Simulation summary

Q: What does r²SCAN+rVV10 give for o-ZrO2 (Pca2₁, polar) with 1.56% of O sites vacant and uncompensated ((111)-oriented film, -2% biaxial strain, Zr32O63 supercell)?
A: The mean Bader charge on Zr atoms is 2.65 e and the mean Bader charge on O atoms is -1.34 e.